Formula & Symmetry & Case & Method & Remark & Result \\
\hline
low-quartz SiO$_2$(0001) with 9.7 geminal silanol groups per square nanometre & - & one impact of a neutral 25 eV Ar atom, incident along the normal, aimed at a point 0.1 Å from the highest Si atom, on a line that passes 1.36 Å from O at the top and 1.42 Å from O 0.2 Å below the top, slab at 0 K, depths below the host's highest atom, negative above it & r²SCAN molecular dynamics & one trajectory, not a mean & depth of the incident particle at 60.6 fs -0.63 angstrom; depth of the incident particle at 84.6 fs -1.12 angstrom; depth of the incident particle at 108.6 fs -1.63 angstrom; depth of the incident particle at 132.6 fs -2.14 angstrom; depth of the incident particle at 156.2 fs -2.65 angstrom \\
Ge(111) with a monolayer of H (one on each outermost Ge atom) & - & etch step (*Ge)SiH3 → *GeH + SiH2(g) (SiH2 leaving), 1.25 nm² supercell & rev-vdW-DF2//r²SCAN+rVV10 & r2SCAN+rVV10 missed its lab check on desorption & rxn energy (to sep. products) 2.91 eV \\
β-Ga$_2$O$_3$ & C2/m & complex of Hf substituting for Ga and an O monovacancy, on a 6-coordinated Ga (⟨Ga–O⟩ = 2.00 Å) and a 4-coordinated O (⟨O–Ga⟩ = 2.01 Å), M = 1 μB (q = +2) and 0 μB (q = +1), metastable structure at q = +2, +1 & HISS & one charge is never the lowest (negative U); the pair isn't bound at some charges; the host also self-traps holes; such barriers missed their lab check, and real ones can be far lower & classical hole capture barrier at charge +1 from the configuration coordinate diagram 0.61 eV; nonradiative hole capture barrier in the Marcus approximation, charge state +1 before capture 0.49 eV \\
gaseous TaO(OH)(OtBu)2 & - & name: bis(tert-butoxo)(hydroxo)oxotantalum & ωB97M-V//ωB97X-D3(BJ) & not checked against measurements & vertical IP 10.03 eV; IP_ad 9.20 eV \\
reaction Ru(EtCp)2* → Ru(EtCp)* + (EtCp)* on Ru(10-15) precovered with 5.9 O per nm² & - & 1.69 nm² surface supercell & harmonic transition-state theory on r²SCAN+rVV10//rev-vdW-DF2 & the same calculation in rev-vdW-DF2 missed its lab check on clean surfaces' barriers; the layer rearranges into a higher form than its reference, and a lower one may exist; an adsorbate's ring lies on the surface, and has nearly left its metal; an adsorbed state may be short-lived; the search may have missed a lower arrangement of the layer; may be too fast, as any rise to the separated fragments isn't counted & log10 of the forward rate coefficient in s⁻¹ at 200 °C 6.8; log10 of the forward rate coefficient in s⁻¹ at 300 °C 7.9; log10 of the forward rate coefficient in s⁻¹ at 400 °C 8.8 \\
Mg/W co-substituted anatase TiO$_2$ with 1 Mg and 1 W on the Ti sublattice per 16 f.u. & - & lowest-energy config. found, stress = 0, s.g. Pmm2, ideal-anatase axes a ≤ b & LDA & the same calculation in PBEsol on the r2SCAN+rVV10 structure missed its lab check & ε$_∞$ along a 6.59; high-frequency dielectric constant along b 6.51; high-frequency dielectric constant along c 5.94 \\
subsurface interstitial N under the Al-terminated NiAl(100) surface & - & 1.5 N atoms/nm², most stable site up to 2.15 Å deep & BEEF-vdW on rescaled rev-vdW-DF2 geometries & the same calculation in rev-vdW-DF2 missed its lab check on pure metals; the clean slab may be magnetic & absorption energy of N relative to NH$_3$(g) − 3/2 H$_2$(g) (negative = exothermic) 1.73 eV \\
amorphous InGaZnO4 with 6.9 OH per nm² & - & reaction O-SnCl3* + H2O → O-SnCl2(OH)* + HCl (co-reactant's ligand exchange; following O-H* + SnCl4 → O-SnCl3* + HCl; the grafted Sn is bonded to one O and one OH of the surface), 1.16 nm² cell & rev-vdW-DF2//r²SCAN+rVV10 & r2SCAN+rVV10 missed its lab check on barriers; a higher saddle may lie on the way; no saddle was found; one patch of a glass that a learned potential made; other bonds change too & E$_a$ (from the adsorbed state) 1.26 eV \\
In-Ga-O in the amorphous phase (In:Ga at. ratio 2:1) & - & O atom (neighbours Ga at 1.84 Å (which has 4 O), Ga at 2.05 Å (5 O), In at 2.21 Å (6 O), In at 2.43 Å (6 O); 2.68 Å from the defect) at an O vacancy (charge 0; the missing O was bonded to 1 In and 2 Ga; nearest metals Ga at 1.5 Å, In at 2.1 Å, Ga at 2.1 Å, In at 3.0 Å and In at 3.5 Å), broadening width 1 eV, energies corrected to reproduce the experimental peak in ZnO & r²SCAN with half a core hole & not checked against measurements; a learned potential made the glass & oxygen K-edge photoabsorption cross section at peak 1 of 2 1.14 Mb; σ$_{abs}$ at O K-edge peak 2 of 2 0.92 Mb \\
cubic Y2O3 & Ia-3 & F on O's site next to Hf on Y's site, charge -2, spin 1, on the Y site with 6 O at a mean 2.28 Å, about C1 symmetry, nucleus: Y with 5 O at 2.26 to 2.34 Å and 1 F at 2.32 Å, 3.69 Å from the atom with the most spin & r²SCAN on HSE06 geometries & - & local spin population from Voronoi analysis 0.054 electrons \\
As-substituted Si dangling-bond site (two Si and one O back-bonds) near the HfO$_2$/Si(001) interface & - & interface 1 (HfO$_2$ on the upper Si(001) face), 0.5 Å into the Si & r2SCAN & one site in one model; a metastable level in HSE06; the same calculation in HSE06 missed its lab check & 0/-1 trap level above the silicon valence band edge 0.57 eV; -1/-2 trap level above the silicon valence band edge 0.65 eV \\
Ge dangling bond (backed by two O and one Ge) with P in place of the Ge near the interface of GeO2 on Ge(001) (model 2) & - & 1.2 Å into the a-GeO$_2$ from interface 1 & TASK & one site in one model; one charge is only metastable; the defect moves or rebonds away from this site; its depth differs with its charge; the same calculation in HSE06 missed its lab check & +2/0 trap level above the germanium valence band edge -0.24 eV; +1/0 trap level above the germanium valence band edge -0.65 eV \\